First-principles data

HSE06 gives the (11-20) surface of SrMg2Zn2In2 in R-3m (4.6 Å film) (remark: doubtful: it includes the strain energy of another functional's geometry) a specific surface energy of 0.66 J m-2.
EV93 gives ErTlSe2 (erbium thallium selenide) in R-3m a mean density of states in a window of roughly ±0.2 eV centred on EF of 1.529 states/eV per atom, an average band velocity magnitude at EF of 0.390 10⁵ m/s, a degree of spin polarisation around EF of -93.22 % and a max. atomic spin moment ms of 2.716 Bohr magnetons.
r2SCAN gives the (100) surface of CoPdNi in C2/m (10.6 Å film) a net spin moment of 1.03 Bohr magnetons per atom.
PET-OMat-S (machine-learned potential) gives a (110)-oriented surface of TiRhCoSn intermetallic in F-43m (8.7 Å film) (remark: not the ground state) a specific surface energy of 1.32 J m-2.
r2SCAN gives a neutral S vacancy (site 2 of 2) in ordered ScSe0.25S0.75 in P63/mmc (48-atom cell) a mean density of states in a window of roughly ±0.4 eV centred on EF of 0.482 states/eV per atom.
r2SCAN gives CdNiF4 (cadmium nickel fluoride) in Cmmm a max. atomic spin moment ms of 1.760 Bohr magnetons.
HSE06 gives BaNbRhAs2 (barium niobium rhodium arsenide) in I-4m2 a calculated bandgap energy of 0.00 eV.
r2SCAN gives a (001)-oriented surface of CaCO3 in P-1 (12.5 Å film) an ionization potential (IP) of 6.28 eV.
HSE06 gives beta-RbCO2 a calculated min. direct gap of 4.689 eV.
SOGGA gives Ba2UMnS5O in I4mm (remark: doubtful: the cell and its end members may not have kept one structure) a formation energy referenced to the Fm-3m phases of Ba2UMnO6 and Ba2UMnS6 of -7.967 meV/atom.
HSEsol predicts that the neutral H interstitial in PtPd3 intermetallic in I4/mmm (32-atom cell) has a mean density of states in a window of roughly ±0.4 eV centred on EF of 1.202 states/eV per atom.
PET-MAD-S 1.6 (machine-learned potential) gives the (010) surface of TiTaMo3 in Fmm2 (6.8 Å film) a specific surface energy of 2.69 J m-2.
r2SCAN predicts that the (110) surface of Au2AgAl in P4/mmm (4.4 Å film) has a mean density of states in a window of roughly ±0.2 eV centred on EF of 0.486 states/eV per atom.
HSEsol gives a Sn-on-Ga substitution in ordered In0.75Ga0.25Te0.25Se0.75 in R3m (1 in 4) (remark: doubtful) a net spin magnetic moment per cell of 0.250 Bohr magnetons and a max. atomic spin moment ms of 0.048 Bohr magnetons.
B3LYP gives a neutral Te vacancy (8-fold site) in CsMnTe2 (cesium manganese telluride) in P-1 (32-atom cell) (remark: doubtful: the moment doesn't fit the electron count, so bands are partly filled on this k-mesh) a calculated maximum gap around the Fermi energy of 0.392 eV, a calculated energy gap between occupied and unoccupied states of 0.000 eV, a net spin magnetic moment per cell of 1 Bohr magnetons and a max. atomic spin moment ms of 4.287 Bohr magnetons.
r2SCAN gives MgPd5 intermetallic in R32 an a of 4.806 angstrom and a lattice parameter c of 13.64 angstrom.
HSE06 gives a neutral Zr vacancy (site 2 of 2) in Zr2TiSiO8 in Cmm2 (48-atom cell) an average outward relaxation of the first-neighbor shell around the defect of 0.065 angstrom and a maximum host-atom displacement Δr_max of 0.219 angstrom.
r2SCAN predicts that a neutral Mo vacancy (site 1 of 4) in Mo4C3 (molybdenum carbide) in R3m (28-atom cell, Mo-rich) has an E_f of 2.51 eV.
PBEsol gives a neutral Zr-on-In antisite defect in ZrIn2Ga intermetallic in I4/mmm (36-atom cell, from the pure elements) an E_f of 0.77 eV.
MACE-MPA-0 (machine-learned potential) gives AgSbS2 in P2/c a ΔEf of -0.16 eV atom⁻¹. Experimentally, AgSbS2 (phase not stated) has a formation enthalpy of -0.267 eV/atom (298 K, EMF).
BLYP predicts that Sc2FeAu intermetallic in P4/mmm has a mean density of states in a window of roughly ±0.4 eV centred on EF of 0.624 states/eV per atom.
BEEF-vdW predicts that the (001) surface of YRu4Sn6 in I-42m (14.7 Å film) (remark: doubtful: it includes the strain energy of another functional's geometry) has a specific surface energy of 1.36 J m-2.
PET-OMat-S (machine-learned potential) gives Fe2PtNi intermetallic in I4/mmm a ΔEf of -0.17 eV atom⁻¹.
PBEsol predicts that a (110)-oriented surface of RuPt intermetallic in P4/nmm (7.6 Å film) has a specific surface energy of 2.89 J m-2.